Computed values

- AlAs (F-43m) with Be on 3.12% of the Al sites (6.8×10²⁰ cm⁻³), periodic array of neutral dopants, at the undoped r2SCAN lattice, no spin-orbit coupling: HSE06 on r2SCAN geometries (remark: not checked against measurements) dopant scattering strength for holes 0.17 eV from the band edge at scattering vector 0.55 Å⁻¹, as rms matrix element times cell volume 29 eV Å³
- the reaction ZrBr* → Zr* + Br* on Al-terminated D023-ZrAl3(110): optB88-vdW//rev-vdW-DF2 (remark: this method puts whole depositions too far uphill) ΔE_rxn (species adsorbed separately) 0.75 eV
- unsupported (001) nanosheet comprising 6 cationic layers of m-HfO₂ (P21/c), 2×1 in-plane supercell, bare slab, 1 La replacing Hf plus 1 F replacing O in a 53 Å² cell, dopants in the film's middle layers: r2SCAN+rVV10 (remark: not checked against measurements) La incorporation energy from hexagonal La₂O₃ and HF with monoclinic HfO₂ and H₂O formed 0.162 eV per La, magnitude of the change in the vacuum-level step ΔE_vac due to doping 0.35 eV
- elementary step Al(CH₃)₂Cl* → Al(CH₃)Cl* + CH₃* on NiAl(110) (Al/Ni termination) precovered with 7.5 Cl per nm², cell cross-section 0.94 nm^2: RPBE//rev-vdW-DF2 (remark: only an estimate, as no saddle converged) apparent activation barrier, referenced to the gas-phase reactant 2.17 eV, transition-state energy relative to that on the clean surface, both referenced to the gas phase 2.11 eV
- bilayer of HfSSe (Se-Hf-S from the bottom) on HfSSe (S-Hf-Se from the bottom) in AbC BcA stacking, stacking listed bottom to top, anions in uppercase: rev-vdW-DF2 (remark: not checked against measurements) calculated band-gap energy 0.60 eV
- zincblende InP (F4̄3m, #216), Ga at the P position (GaP), charge -1, spin 1/2, about C1 symmetry, nucleus: In with 1 Ga at 2.52 Å and 3 P at 2.58 to 2.59 Å, 2.52 Å from the atom with the most spin: DD-PBE0 on HSE06 geometries Voronoi spin population of the atom 0.004 electrons
- CH₃CHC(a) → CH₂CHC(a) + H(a) on the Ir(100) facet: harmonic transition-state theory on r2SCAN+rVV10//rev-vdW-DF2 (remark: the same calculation in rev-vdW-DF2 missed its lab check on barriers) log10 k_fwd (s⁻¹) at 200 °C 7.1, log10 k_fwd (s⁻¹) at 300 °C 8.0, log10 k_fwd (s⁻¹) at 400 °C 8.7, log10 of the reverse rate constant in s⁻¹ at 300 °C, per site at unit coverages 4.3
- 2H-AlN, Ni at the Al position (NiAl), 1 × 10²⁰ cm⁻³ defects in the -2 charge state, 1 unpaired electron each, excluding scattering by free carriers: PBEsol (partly with r2SCAN force constants) + T-matrix and Boltzmann transport (remark: the same calculation in r2SCAN missed its lab check on dopants that give free carriers; leaves out scattering by the defect's spin or reorientation; sensitive to a small gap between the defect's levels) avg. phonon-defect scattering rate (ΔM only, f = 2 THz) 0.21 ns⁻¹, avg. phonon-defect scattering rate (ΔM only, f = 3 THz) 1.3 ns⁻¹, avg. phonon-defect scattering rate (ΔM only, f = 4 THz) 6.0 ns⁻¹, avg. phonon-defect scattering rate (ΔM only, f = 6 THz) 86 ns⁻¹, avg. phonon-defect scattering rate (ΔM only, f = 8 THz) 50 ns⁻¹, avg. phonon-defect scattering rate (ΔM only, f = 12 THz) 40 ns⁻¹
- zincblende ZnS, Bi at the Zn position (BiZn): G0W0@r2SCAN + r2SCAN relaxation energies (remark: spin-orbit coupling matters here, and is left out; the host's gap may be too narrow; not converged with the cell's size; not checked against measurements) (1+/0) CTL above the VBM 2.71 eV, (0/1-) CTL above the VBM 3.40 eV
- alpha-Al₂O₃, F–Hf defect pair (FO–HfAl), charge -1, spin 1/2, about C1 symmetry, nucleus: Al with 5 O at 1.81 to 2.05 Å, 2.68 Å from the atom with the most spin: DD-PBE0 on HSE06 geometries (remark: the isotropic part lacks core polarization) isotropic component of the aluminum-27 hyperfine interaction 220 MHz, ²⁷Al dipolar hyperfine coupling b (A∥ = a_iso + 2b) 14.2 MHz
- HfZrO4 (Pc), F on O's site next to Ti on Hf's site, polar orthorhombic phase, Hf and Zr in alternate (001) planes, charge +1, on the O site with 2 Hf at 2.04 to 2.13 Å and 1 Zr at 2.17 Å: r2SCAN meta-GGA (remark: such values missed their lab check) initial-state O 1s core-level binding energy shift relative to the pristine crystal for an atom 5.0 Å from the defect center 0.29 eV
- Ti₅Si₃ (P6₃/mcm, #193), bound S–vacancy pair, with the vacancy on the Si site,, S coordination: 9 Ti + 2 Si: r2SCAN meta-GGA (remark: not checked against measurements) interstitial S–vacancy binding energy without zero-point correction (positive = attractive) 1.80 eV, binding energy Eb between the vacancy and the S interstitial (zero-point vibrations included, positive if binding is favourable) 1.81 eV